Relaxed structures from a DFT study of CH3 adsorbed on Mo(321) precovered with 6.3 I per nm²

They can include metastable forms and reference structures, such as a clean host or a free molecule. Learned potentials proposed many of the starting structures, and made any amorphous part.

A slab (CH3I7Mo66), relaxed in rev-vdW-DF2 with the first 30 atoms held:
77
Lattice="9.9571 0 0 -1.9914 11.1768 0 0 0 25" pbc="T T F"
Mo 0 0 6
Mo 7.966 1.863 6
Mo 5.974 3.726 6
Mo 3.983 5.588 6
Mo 1.991 7.451 6
Mo 0 9.314 6
Mo 2.987 0.532 6.841
Mo 0.996 2.395 6.841
Mo 8.961 4.258 6.841
Mo 6.97 6.121 6.841
Mo 4.978 7.983 6.841
Mo 2.987 9.846 6.841
Mo 5.974 1.065 7.683
Mo 3.983 2.927 7.683
Mo 1.991 4.79 7.683
Mo 0 6.653 7.683
Mo 7.966 8.516 7.683
Mo 5.974 10.379 7.683
Mo 8.961 1.597 8.525
Mo 6.97 3.46 8.525
Mo 4.978 5.322 8.525
Mo 2.987 7.185 8.525
Mo 0.996 9.048 8.525
Mo -0.996 10.911 8.525
Mo 3.983 0.266 9.366
Mo 1.991 2.129 9.366
Mo 0 3.992 9.366
Mo 7.966 5.854 9.366
Mo 5.974 7.717 9.366
Mo 3.983 9.58 9.366
Mo 6.998 0.798 10.212
Mo 5.012 2.653 10.216
Mo 3.002 4.521 10.215
Mo 1.017 6.387 10.207
Mo -0.975 8.253 10.223
Mo 6.986 10.111 10.211
Mo 8.022 3.181 11.049
Mo 6.012 5.045 11.042
Mo 0.034 10.616 11.039
Mo 0.051 1.299 11.078
Mo 4.015 6.902 11.076
Mo 2.04 8.749 11.062
Mo 3.001 1.844 11.904
Mo 1.021 3.725 11.896
Mo -0.966 5.585 11.872
Mo 6.963 7.448 11.902
Mo 5.001 9.306 11.902
Mo 2.999 11.145 11.881
Mo 8.036 0.512 12.74
Mo 5.994 2.339 12.709
Mo 4.012 4.202 12.724
Mo 0.012 7.921 12.735
Mo 2.034 6.084 12.781
Mo 8.008 9.804 12.787
Mo 6.949 4.747 13.438
Mo 1.09 1.091 13.495
Mo 8.941 2.971 13.495
Mo 5.041 6.718 13.518
Mo 2.978 8.509 13.525
Mo 1.027 10.341 13.451
Mo 3.966 1.6 14.275
Mo 1.944 3.522 14.275
Mo -0.196 5.318 14.323
Mo 7.98 7.126 14.348
Mo 5.893 9.072 14.325
Mo 4.01 10.898 14.258
I 5.255 3.833 15.479
I 7.97 1.291 15.625
I 2.085 6.004 15.696
I -1.575 9.583 15.655
I 2.224 9.809 16.094
C 8.688 5.888 16.245
H 9.06 4.834 16.381
I 1.99 1.831 16.481
H 7.631 5.808 16.541
I 5.344 7.463 16.516
H -0.736 6.524 16.966

A slab (CH3I7Mo66), relaxed in rev-vdW-DF2 with the first 30 atoms held:
77
Lattice="9.9571 0 0 -1.9914 11.1768 0 0 0 25" pbc="T T F"
Mo 0 0 6
Mo 7.966 1.863 6
Mo 5.974 3.726 6
Mo 3.983 5.588 6
Mo 1.991 7.451 6
Mo 0 9.314 6
Mo 2.987 0.532 6.841
Mo 0.996 2.395 6.841
Mo 8.961 4.258 6.841
Mo 6.97 6.121 6.841
Mo 4.978 7.983 6.841
Mo 2.987 9.846 6.841
Mo 5.974 1.065 7.683
Mo 3.983 2.927 7.683
Mo 1.991 4.79 7.683
Mo 0 6.653 7.683
Mo 7.966 8.516 7.683
Mo 5.974 10.379 7.683
Mo 8.961 1.597 8.525
Mo 6.97 3.46 8.525
Mo 4.978 5.322 8.525
Mo 2.987 7.185 8.525
Mo 0.996 9.048 8.525
Mo -0.996 10.911 8.525
Mo 3.983 0.266 9.366
Mo 1.991 2.129 9.366
Mo 0 3.992 9.366
Mo 7.966 5.854 9.366
Mo 5.974 7.717 9.366
Mo 3.983 9.58 9.366
Mo 6.985 0.794 10.217
Mo 5.006 2.659 10.232
Mo 3.005 4.514 10.203
Mo 1.01 6.396 10.226
Mo -0.973 8.246 10.208
Mo 6.99 10.115 10.214
Mo 0.042 1.315 11.039
Mo 2.032 8.781 11.039
Mo 0.052 10.619 11.05
Mo 8.011 3.17 11.069
Mo 6.005 5.033 11.063
Mo 4.027 6.887 11.067
Mo 5.015 0.003 11.907
Mo 2.985 1.838 11.899
Mo 1.008 3.728 11.9
Mo -0.991 5.604 11.883
Mo 6.977 7.435 11.884
Mo 4.996 9.296 11.907
Mo 2.007 6.104 12.695
Mo 8.039 9.829 12.667
Mo 7.998 0.488 12.765
Mo 5.993 2.328 12.78
Mo 3.953 4.197 12.762
Mo 0.03 7.935 12.789
Mo 8.989 2.965 13.443
Mo 1.054 1.071 13.473
Mo 6.957 4.81 13.465
Mo 4.987 6.623 13.525
Mo 3.031 8.551 13.471
Mo 0.999 10.344 13.488
Mo 6.059 8.986 14.247
Mo 1.863 3.599 14.318
Mo 7.916 7.289 14.333
Mo 3.982 1.497 14.391
Mo -0.064 5.249 14.354
Mo 3.868 10.916 14.372
I 5.095 3.935 15.453
I 8.326 0.29 15.598
I -0.029 8.863 15.655
C 1.552 5.11 16.012
H 1.287 6.193 15.954
I 4.171 7.78 16.029
H 2.657 5.141 16.053
I 1.641 1.662 16.267
I 8.177 5.652 16.643
I 4.892 0.288 16.932
H 1.168 4.715 16.962

A slab (CH3I7Mo66), relaxed in rev-vdW-DF2 with the first 30 atoms held:
77
Lattice="9.9571 0 0 -1.9914 11.1768 0 0 0 25" pbc="T T F"
Mo 0 0 6
Mo 7.966 1.863 6
Mo 5.974 3.726 6
Mo 3.983 5.588 6
Mo 1.991 7.451 6
Mo 0 9.314 6
Mo 2.987 0.532 6.841
Mo 0.996 2.395 6.841
Mo 8.961 4.258 6.841
Mo 6.97 6.121 6.841
Mo 4.978 7.983 6.841
Mo 2.987 9.846 6.841
Mo 5.974 1.065 7.683
Mo 3.983 2.927 7.683
Mo 1.991 4.79 7.683
Mo 0 6.653 7.683
Mo 7.966 8.516 7.683
Mo 5.974 10.379 7.683
Mo 8.961 1.597 8.525
Mo 6.97 3.46 8.525
Mo 4.978 5.322 8.525
Mo 2.987 7.185 8.525
Mo 0.996 9.048 8.525
Mo -0.996 10.911 8.525
Mo 3.983 0.266 9.366
Mo 1.991 2.129 9.366
Mo 0 3.992 9.366
Mo 7.966 5.854 9.366
Mo 5.974 7.717 9.366
Mo 3.983 9.58 9.366
Mo 6.983 0.803 10.24
Mo 5.003 2.663 10.208
Mo 3.014 4.524 10.214
Mo 1.006 6.378 10.194
Mo -0.984 8.254 10.233
Mo 6.982 10.102 10.215
Mo 4.024 6.906 11.041
Mo 0.035 1.286 11.062
Mo 8.002 3.178 11.052
Mo 6.03 5.042 11.062
Mo 2.035 8.766 11.062
Mo 0.03 10.626 11.062
Mo 4.992 0.013 11.89
Mo 3.002 1.842 11.877
Mo 1.005 3.713 11.878
Mo -0.955 5.576 11.905
Mo 6.98 7.44 11.882
Mo 4.991 9.303 11.908
Mo 4.045 4.218 12.675
Mo 1.98 6.093 12.727
Mo 0.017 7.92 12.721
Mo 7.984 0.484 12.751
Mo 6.016 2.343 12.791
Mo 7.943 9.782 12.835
Mo 1.026 1.05 13.473
Mo 9.047 2.928 13.459
Mo 6.995 4.816 13.497
Mo 4.96 6.655 13.511
Mo 2.955 8.584 13.464
Mo 0.969 10.364 13.476
Mo 2.074 3.371 14.226
Mo 3.928 1.689 14.346
Mo 7.946 7.061 14.334
Mo 5.867 9.046 14.329
Mo 3.875 10.83 14.349
Mo -0.027 5.366 14.369
H 8.226 9.709 14.939
C -0.898 10.491 14.874
H -0.047 9.928 15.347
I 2.907 5.762 15.431
H 0.787 0.071 15.632
I 6.01 3.216 15.62
I 0.013 3.093 16.197
I 6.004 7.17 16.405
I 5.849 10.936 16.387
I -0.291 7.15 16.582
I 4.102 0.081 16.652

A slab (CH3I7Mo66), relaxed in rev-vdW-DF2 with the first 30 atoms held:
77
Lattice="9.9571 0 0 -1.9914 11.1768 0 0 0 25" pbc="T T F"
Mo 0 0 6
Mo 7.966 1.863 6
Mo 5.974 3.726 6
Mo 3.983 5.588 6
Mo 1.991 7.451 6
Mo 0 9.314 6
Mo 2.987 0.532 6.841
Mo 0.996 2.395 6.841
Mo 8.961 4.258 6.841
Mo 6.97 6.121 6.841
Mo 4.978 7.983 6.841
Mo 2.987 9.846 6.841
Mo 5.974 1.065 7.683
Mo 3.983 2.927 7.683
Mo 1.991 4.79 7.683
Mo 0 6.653 7.683
Mo 7.966 8.516 7.683
Mo 5.974 10.379 7.683
Mo 8.961 1.597 8.525
Mo 6.97 3.46 8.525
Mo 4.978 5.322 8.525
Mo 2.987 7.185 8.525
Mo 0.996 9.048 8.525
Mo -0.996 10.911 8.525
Mo 3.983 0.266 9.366
Mo 1.991 2.129 9.366
Mo 0 3.992 9.366
Mo 7.966 5.854 9.366
Mo 5.974 7.717 9.366
Mo 3.983 9.58 9.366
Mo 6.984 0.799 10.211
Mo 5.001 2.668 10.212
Mo 3.016 4.526 10.214
Mo 1.006 6.391 10.202
Mo -0.98 8.25 10.218
Mo 6.988 10.116 10.228
Mo 4.028 6.899 11.042
Mo 0.044 10.621 11.047
Mo 0.041 1.308 11.059
Mo 8.015 3.164 11.083
Mo 6.029 5.042 11.056
Mo 2.026 8.767 11.069
Mo 4.994 0.009 11.864
Mo 3.028 1.855 11.889
Mo 1.005 3.721 11.891
Mo -0.964 5.583 11.881
Mo 6.999 7.457 11.896
Mo 4.974 9.306 11.899
Mo 3.984 4.2 12.726
Mo 2.01 6.065 12.727
Mo 7.949 9.772 12.746
Mo 7.961 0.443 12.784
Mo 6.019 2.353 12.751
Mo 0.033 7.923 12.755
Mo 1.022 1.03 13.437
Mo 9.029 3.009 13.512
Mo 6.947 4.852 13.492
Mo 4.994 6.653 13.458
Mo 3.014 8.582 13.466
Mo 0.947 10.427 13.486
Mo 3.975 1.569 14.318
Mo 2.017 3.521 14.298
Mo 7.911 7.188 14.318
Mo 3.896 10.863 14.303
Mo -0.036 5.228 14.367
Mo 5.979 8.975 14.409
I 9.084 0.869 15.466
I 3.094 6.117 15.471
I 6.079 3.156 15.576
I 0.149 8.75 15.58
C 6.801 7.868 16.244
H 7.496 6.992 16.412
H 5.843 7.488 16.627
I 2.629 2.138 16.722
I 4.096 9.935 16.84
H 7.177 8.662 16.908
I -0.482 4.96 17.018

A slab (CH3I7Mo66), relaxed in rev-vdW-DF2 with the first 30 atoms held:
77
Lattice="9.9571 0 0 -1.9914 11.1768 0 0 0 25" pbc="T T F"
Mo 0 0 6
Mo 7.966 1.863 6
Mo 5.974 3.726 6
Mo 3.983 5.588 6
Mo 1.991 7.451 6
Mo 0 9.314 6
Mo 2.987 0.532 6.841
Mo 0.996 2.395 6.841
Mo 8.961 4.258 6.841
Mo 6.97 6.121 6.841
Mo 4.978 7.983 6.841
Mo 2.987 9.846 6.841
Mo 5.974 1.065 7.683
Mo 3.983 2.927 7.683
Mo 1.991 4.79 7.683
Mo 0 6.653 7.683
Mo 7.966 8.516 7.683
Mo 5.974 10.379 7.683
Mo 8.961 1.597 8.525
Mo 6.97 3.46 8.525
Mo 4.978 5.322 8.525
Mo 2.987 7.185 8.525
Mo 0.996 9.048 8.525
Mo -0.996 10.911 8.525
Mo 3.983 0.266 9.366
Mo 1.991 2.129 9.366
Mo 0 3.992 9.366
Mo 7.966 5.854 9.366
Mo 5.974 7.717 9.366
Mo 3.983 9.58 9.366
Mo 6.993 0.793 10.206
Mo 4.994 2.667 10.227
Mo 3.005 4.524 10.216
Mo 1.024 6.387 10.212
Mo -0.959 8.244 10.216
Mo 6.986 10.115 10.219
Mo 8.011 3.154 11.048
Mo 6.002 5.026 11.038
Mo 0.035 1.308 11.062
Mo 4.029 6.885 11.077
Mo 2.05 8.772 11.055
Mo 0.048 10.637 11.054
Mo 2.989 1.863 11.911
Mo 1.025 3.726 11.9
Mo -0.982 5.569 11.879
Mo 6.984 7.427 11.891
Mo 5.008 9.309 11.896
Mo 3.03 11.165 11.868
Mo 5.996 2.322 12.738
Mo 0.029 7.928 12.704
Mo 8.004 9.785 12.72
Mo 8.021 0.5 12.841
Mo 4.03 4.213 12.822
Mo 2.054 6.097 12.753
Mo 7 4.755 13.442
Mo 1.036 1.119 13.522
Mo 8.962 2.947 13.462
Mo 5.082 6.661 13.498
Mo 2.98 8.557 13.494
Mo 0.973 10.357 13.462
Mo 4.015 1.523 14.317
Mo 1.845 3.483 14.333
Mo 0.006 5.306 14.293
Mo 7.934 7.18 14.255
Mo 5.931 9.114 14.275
Mo 3.863 10.852 14.313
H 8.618 0.834 14.766
C 7.862 0.077 15.231
I -0.782 9.396 15.469
I 1.967 6.909 15.622
I 4.272 3.954 15.698
H 6.547 10.602 15.841
H 7.345 0.706 15.98
I 8.119 4.046 16.026
I 1.129 1.77 16.403
I 5.933 7.344 16.42
I 4.65 0.055 16.786

A slab (CH3I7Mo66), relaxed in rev-vdW-DF2 with the first 30 atoms held:
77
Lattice="9.9571 0 0 -1.9914 11.1768 0 0 0 25" pbc="T T F"
Mo 0 0 6
Mo 7.966 1.863 6
Mo 5.974 3.726 6
Mo 3.983 5.588 6
Mo 1.991 7.451 6
Mo 0 9.314 6
Mo 2.987 0.532 6.841
Mo 0.996 2.395 6.841
Mo 8.961 4.258 6.841
Mo 6.97 6.121 6.841
Mo 4.978 7.983 6.841
Mo 2.987 9.846 6.841
Mo 5.974 1.065 7.683
Mo 3.983 2.927 7.683
Mo 1.991 4.79 7.683
Mo 0 6.653 7.683
Mo 7.966 8.516 7.683
Mo 5.974 10.379 7.683
Mo 8.961 1.597 8.525
Mo 6.97 3.46 8.525
Mo 4.978 5.322 8.525
Mo 2.987 7.185 8.525
Mo 0.996 9.048 8.525
Mo -0.996 10.911 8.525
Mo 3.983 0.266 9.366
Mo 1.991 2.129 9.366
Mo 0 3.992 9.366
Mo 7.966 5.854 9.366
Mo 5.974 7.717 9.366
Mo 3.983 9.58 9.366
Mo 6.979 0.805 10.22
Mo 4.999 2.653 10.22
Mo 3.015 4.524 10.213
Mo 1.004 6.392 10.202
Mo -0.977 8.249 10.212
Mo 6.996 10.117 10.213
Mo 6.028 5.035 11.049
Mo 4.026 6.9 11.04
Mo 0.037 1.312 11.051
Mo 8.006 3.173 11.084
Mo 2.033 8.767 11.075
Mo 0.052 10.627 11.056
Mo 5.003 0.002 11.919
Mo 3.022 1.866 11.904
Mo 1.004 3.718 11.876
Mo -0.966 5.592 11.886
Mo 7.008 7.451 11.893
Mo 4.989 9.297 11.86
Mo 7.982 0.46 12.739
Mo 4.001 4.193 12.722
Mo 2.007 6.059 12.713
Mo 7.958 9.786 12.729
Mo 6 2.349 12.806
Mo 0.024 7.934 12.766
Mo 1.007 1.033 13.442
Mo 4.988 6.661 13.432
Mo 9.026 3.01 13.514
Mo 6.949 4.861 13.482
Mo 3.007 8.565 13.496
Mo 0.946 10.453 13.495
Mo 2.046 3.513 14.299
Mo -0.038 5.23 14.332
Mo 7.915 7.181 14.348
Mo 5.963 9.059 14.307
Mo 3.969 10.769 14.296
Mo 3.864 1.642 14.421
I 9.022 0.861 15.481
I 3.066 6.13 15.457
I 6.041 3.298 15.586
I 0.158 8.749 15.563
C 2.588 2.416 16.242
H 1.614 2.989 16.325
H 2.302 1.415 16.597
I 6.501 7.979 16.77
I 3.012 11.116 16.814
H 3.26 2.893 16.971
I -0.626 5.113 16.968

A slab (I7Mo66), relaxed in rev-vdW-DF2 with the first 30 atoms held:
73
Lattice="9.9571 0 0 -1.9914 11.1768 0 0 0 25" pbc="T T F"
Mo 0 0 6
Mo 7.966 1.863 6
Mo 5.974 3.726 6
Mo 3.983 5.588 6
Mo 1.991 7.451 6
Mo 0 9.314 6
Mo 2.987 0.532 6.841
Mo 0.996 2.395 6.841
Mo 8.961 4.258 6.841
Mo 6.97 6.121 6.841
Mo 4.978 7.983 6.841
Mo 2.987 9.846 6.841
Mo 5.974 1.065 7.683
Mo 3.983 2.927 7.683
Mo 1.991 4.79 7.683
Mo 0 6.653 7.683
Mo 7.966 8.516 7.683
Mo 5.974 10.379 7.683
Mo 8.961 1.597 8.525
Mo 6.97 3.46 8.525
Mo 4.978 5.322 8.525
Mo 2.987 7.185 8.525
Mo 0.996 9.048 8.525
Mo -0.996 10.911 8.525
Mo 3.983 0.266 9.366
Mo 1.991 2.129 9.366
Mo 0 3.992 9.366
Mo 7.966 5.854 9.366
Mo 5.974 7.717 9.366
Mo 3.983 9.58 9.366
Mo 6.973 0.808 10.211
Mo 4.998 2.656 10.217
Mo 3.001 4.531 10.229
Mo 1.008 6.378 10.215
Mo -0.972 8.255 10.216
Mo 7.002 10.112 10.21
Mo 0.042 1.31 11.049
Mo 6.02 5.037 11.042
Mo 8.005 3.184 11.074
Mo 4.021 6.902 11.055
Mo 2.036 8.755 11.075
Mo 0.05 10.629 11.066
Mo 5.002 0.004 11.918
Mo 3.012 1.854 11.87
Mo 1.007 3.703 11.929
Mo -0.97 5.599 11.88
Mo 7.011 7.442 11.891
Mo 4.996 9.307 11.866
Mo 7.984 0.475 12.711
Mo 3.985 4.184 12.713
Mo 7.96 9.779 12.731
Mo 5.983 2.369 12.782
Mo 1.989 6.044 12.801
Mo 0.047 7.938 12.759
Mo 5.005 6.637 13.428
Mo 1.004 1.052 13.481
Mo 8.963 2.992 13.479
Mo 6.921 4.834 13.492
Mo 3.06 8.603 13.492
Mo 0.958 10.424 13.505
Mo 2.016 3.345 14.314
Mo -0.1 5.284 14.332
Mo 7.961 7.135 14.331
Mo 5.973 9.115 14.302
Mo 3.985 10.799 14.311
Mo 3.933 1.653 14.353
I 8.942 0.638 15.478
I 3.096 6.591 15.458
I 5.94 3.384 15.64
I 0.022 8.715 15.586
I 4.649 0.12 16.721
I 0.628 3.991 16.724
I 6.559 7.782 16.735
